Simulation summary

ordered Ga₀.₇₅Al₀.₂₅Sb (Pm), neutral Al on the Ga site (Al_Ga) (site 2 of 6), supercell size: 32 atoms, reference: pure elements
functional: LDA
remark: doubtful: it includes the strain energy of another functional's geometry
formation energy E_f: -0.1 eV

ordered Mo₀.₅W₀.₅S₂ (P6̄m2), neutral S monovacancy (V_S) (next to 3 W), in-plane strain: -1% biaxial, plane: (0001), cell size: 24 atoms, μi = μi(pure element)
functional: MACE-MPA-0 (machine-learned potential)
remark: doubtful: it includes the strain energy of another functional's geometry
formation energy E_f: 2.7 eV

ordered MnS₀.₅Se₀.₅ (R3̄m), neutral Se monovacancy (V_Se), supercell size: 28 atoms, reference: pure elements
functional: MACE-MPA-0 (machine-learned potential)
formation energy E_f: 2.5 eV

SnGe₂N₄ (Pm), neutral Ge monovacancy (V_Ge) (site 4 of 4), supercell size: 28 atoms, reference: pure elements
functional: PBE
formation energy E_f: 7.9 eV